First-principles data

We ran HISS + one-dimensional multiphonon theory with HSE06 coupling on a Bi atom occupying a Hf lattice site (Bi<sub>Hf</sub>) in m-HfO<sub>2</sub> (net spin 0 μB at charge +1 and 1 μB at charge 0) (remark: one charge is never the lowest (negative U); the host also self-traps holes; other routes probably dominate; depends on where the coupling is taken; such values missed their lab check badly, and real capture can be far faster) and found that its direct multiphonon capture cross-section at 300 K (hole capture at charge 0) is 1e-21 cm².
When an O atom occupying a N lattice site (O<sub>N</sub>) in beta-Si<sub>3</sub>N<sub>4</sub> (P6<sub>3</sub>/m) (on the N site with 3 Si neighbours at a mean 1.73 Å, net spin 0 μB at charge +1 and 1 μB at charge 0) is calculated with DD-r2SCAN + one-dimensional multiphonon theory with HSE06 coupling (remark: one charge is never the lowest (negative U); one vibration describes it poorly; from an extrapolated curve; other routes probably dominate; such values missed their lab check badly, and real capture can be far faster), the direct multiphonon capture cross-section at 300 K (electron capture at charge +1) is 5.6e-15 cm².
We ran HSE06 + one-dimensional multiphonon theory on a Rh atom occupying a Ga lattice site (Rh<sub>Ga</sub>) in wurtzite GaN (P6<sub>3</sub>mc) (net spin 0 μB at charge +2 and 1 μB at charge +1) (remark: such values missed their lab check badly, and real capture can be far faster) and found that its direct multiphonon capture cross-section at 300 K (hole capture at charge +1) is 2.9e-17 cm², its direct multiphonon capture cross-section at 150 K (hole capture at charge +1) is 5.2e-18 cm², its direct multiphonon capture cross-section at 450 K (hole capture at charge +1) is 6.5e-17 cm², its direct multiphonon capture coefficient at 300 K (hole capture at charge +1) is 2.9e-10 cm³/s and its activation energy of the capture cross-section near 300 K (hole capture at charge +1) is 0.06 eV.